Computed values

According to PBE, HfS8TiZr2 [C222] ((100) in-plane biaxial strain of +1.5%) (remark: doubtful: the gap is so narrow that the bands may be inverted) has a mean electron mass of 0.23 m_e.

At the r2SCAN level, Br2CdCl4Cs2Sn [I4/mmm] shows a mean electron mass of 0.30 m_e.

According to PBEsol, delafossite CuRhO2 [R-3m] (+1.6% uniaxial strain along [1-100]) (remark: doubtful) has a mean electron mass of 0.54 m_e.

According to r2SCAN, OPb6S5 [C2/m] (remark: doubtful) has a mean electron mass of 0.16 m_e.

According to r2SCAN+D3(BJ), BeCd2Se3 [P3m1] has a mean electron mass of 0.14 m_e.

At the PBEsol level, calcio-olivine (calcium orthosilicate) ((001) in-plane biaxial strain of -1.5%) shows a mean electron mass of 0.55 m_e.

According to r2SCAN+D3(BJ), ClPSi [P1] (-0.8% uniaxial strain parallel to [001]) (remark: doubtful) has a mean electron mass of 0.85 m_e.

At the r2SCAN level, CdSc2Te4 [I-4] (remark: doubtful) shows a mean electron mass of 0.57 m_e.

At the PBEsol level, InGa5N6 [P3m1] shows a mean electron mass of 0.13 m_e.

At the PBEsol level, FeO3P [R3m] shows a mean electron mass of 4.48 m_e.

At the PBE level, SnGeSi2O8 [P1] shows a mean electron mass of 0.63 m_e.

According to PBEsol, Al3O6Sc [R3] has a mean electron mass of 2.46 m_e.

At the GLLB-SC level, ordered Sn0.625Ge0.375O [Cm] (under 1 GPa) shows a mean electron mass of 0.39 m_e.

According to LDA, AlAs2GaIn2P2 [Pmm2] ([100], [010] shear strain component = +3%) has a mean electron mass of 0.07 m_e.

According to r2SCAN, GeMg4O8Si [P3m1] (remark: doubtful: the differences between the cells may be largely numerical noise or rounding) has a mean electron mass of 0.44 m_e.

At the PBE level, Ge3N4 [I-43d] (-1.5% biaxial strain in the (111) plane) shows a mean electron mass of 0.23 m_e.